Calculated properties

compound, space group, case, functional, remark, result
near-interface Ga dangling bond with three N back-bonds at SiO2 on both polar faces of Al0.25Ga0.75N, -, "0.6 Å into the Al0.25Ga0.75N from interface 1, the metal face, (0001), of Al0.25Ga0.75N against SiO2, total charge 0, reaction: among the atoms of Ga• + H2S, a step that breaks Ga-O and S-H and forms Al-S, Ga-O and O-H", HSE06 + transition-state theory with a kT/h prefactor, "one path at one site in one model; a more direct path may be much lower; more than one step, with one saddle converged; not checked against measurements", log₁₀ of the forward reaction rate (s⁻¹) including zero-point energy at 125 °C -0.6; log₁₀ of the forward reaction rate (s⁻¹) including zero-point energy at 400 °C 5.1; log10 of the ZPE-corrected reverse rate constant in s⁻¹ at 125 °C -2.1; log10 of the ZPE-corrected reverse rate constant in s⁻¹ at 400 °C 4.2
hcp Ru (11-24)[1-100] symmetric tilt grain boundary containing Cr, -, one solute atom per 0.65 nm², r²SCAN, not checked against measurements; the host has moments that may be an artifact, "solute segregation energy at the fracture surface, lowest-energy site of both surfaces, relative to a substitutional site in bulk Ru (negative means attraction to the surface) -0.76 eV"
In-vacancy defect close to the Al2O3-on-In0.5Ga0.5As(001) interface (In0.5Ga0.5As termination: As), -, "8.4 Å into the In0.5Ga0.5As from interface 2, the lower As-terminated (001) face of In0.5Ga0.5As against Al2O3, at a site bonded to 4 As", HSE06, one site in one model; a metastable level; the defect moves or rebonds away from this site; this method missed its lab check, "defect transition level (+3/+2) above E_V of In0.5Ga0.5As 0.34 eV; (+3/+2) charge transition level below the CBM of In0.5Ga0.5As 0.18 eV; (+3/+2) charge transition level above the VBM of amorphous Al2O3 3.93 eV; thermodynamic transition level (+3/+2), energy below the conduction band minimum of amorphous Al2O3 1.51 eV"
C on Si's site near the interface of SiO2 on Si3N4, -, "1.8 Å into the amorphous SiO2 from interface 2, at a site bonded to 1 N + 3 O, Fermi level at the VBM of amorphous Si3N4, against graphite and Si", r²SCAN, one site in one model; includes a wider rearrangement of the stack; its depth differs with its charge; not checked against measurements, formation energy of the defect with charge q = -1 8.99 eV; formation energy of the defect with charge q = -2 11.00 eV
Ge in place of one Si atom in the top plane of the Si/Ti-terminated Ti5Si3(0001) surface, -, -, rev-vdW-DF2, this method missed its lab check on pure metals, substitution energy of Ge for Si relative to bulk Ge and bulk Si -0.23 eV
zinc-blende GaP, F-43m, "Si on Ga's site next to Si on Ga's site, charge 0, Cs symmetry, local vibrational mode: the 3rd highest of 6", PBEsol at r2SCAN's lattice, the structure may be metastable in r2SCAN, harmonic frequency calculated in the 64-atom host supercell with one k-point 460 cm⁻¹
Q³ α-cristobalite SiO2(101) surface (4.9 SiOH nm⁻²), -, "band of the Si-O stretch of O bonded to Hf and Si (mixed with the Hf-O stretch of O bonded to Hf and Si; one mode per cell) at the reacting site after the step Hf-O-H* + AlMe3 → Hf-O-AlMe2* + CH4 (earlier: HfCl4 binds at O-H and loses Cl as HCl, then H2O replaces the grafted group's Cl with OH, releasing HCl (three times)), 1.6 nm² cell", rev-vdW-DF2, the product may have lower forms, average bond length for the stretching mode 1.627 Å
N2O on the (111) face of fluorinated bixbyite Y2O3 with 3.1 bridging F/nm², -, "coverage 0.52 per nm², intact", r2SCAN+rVV10, -, "distortion energy of the surface on adsorption 0.02 eV; deformation energy of the adsorbate 0.01 eV; interaction energy of adsorbate and substrate frozen in their adsorbed geometries -0.49 eV; ΔE_c,nl on adsorption (nonlocal dispersion term) -0.14 eV; ΔZPE_ads 0.02 eV; ω_max of the adsorbate (harmonic) 2361 cm⁻¹"
GaN(10-10) (clean surface), -, "C atom (in CH3; bonded to 3 H, and to Ga of the surface) of reacted Pt(MeCp)Me3 (split into C8H13Pt (on Ga and N) and CH3 (on Ga)), coverage 1.01 per nm²", r2SCAN on r2SCAN+rVV10 geometries, other products may be lower, "atoms-in-molecules (AIM) charge on C in the ground state -0.45 e; Q_Bader of C (final state, incl. core-hole charge) -1.22 e; Bader electrons gained by the adsorbate upon core-hole creation (overestimates the charge transfer) 0.34"
a-GaZnO (Ga:Zn = 5:1), -, "Ga atom (with a share of the trapped electrons; neighbours O at 1.86, 1.94 and 1.94 Å; nearest metal Ga at 2.54 Å; 4.01 Å from the defect) at interstitial H (charge -1; as a hydroxyl; nearest metals Ga at 2.3 Å, Ga at 2.3 Å, Zn at 3.0 Å, Ga at 3.0 Å and Ga at 3.1 Å)", r²SCAN, such values missed their lab check; a learned potential made the glass; the structure isn't a minimum in HSE06; metals trap two of the electrons, NQCC C_Q for Ga-71 -24.5 MHz; η_Q 0.54
monoclinic hafnia, P21/c, "(C_O–Lu_Hf) defect complex, charge 0, spin 1/2, on the O site with 3 Hf at a mean 2.08 Å, about C1 symmetry, nucleus: Hf with 7 O at 2.05 to 2.22 Å, 3.07 Å from the atom with the most spin", HSE06, the isotropic part lacks core polarization, ¹⁷⁷Hf A-tensor eigenvalue of smallest magnitude 9.69 MHz; ¹⁷⁷Hf A-tensor eigenvalue of intermediate magnitude 9.97 MHz; principal component of A(¹⁷⁷Hf) with the largest absolute value 12.4 MHz
C on Si's site near the interface of SiO2 on the polar faces of 4H-SiC, -, "1.3 Å into the amorphous SiO2 from interface 2, the C face, (000-1), of 4H-SiC against SiO2, at a site bonded to 4 O", HSE06, one site in one model; this method missed its lab check, "disproportionation energy U_eff for 2 D^q → D^(q+1) + D^(q−1), q = +1 -0.20 eV"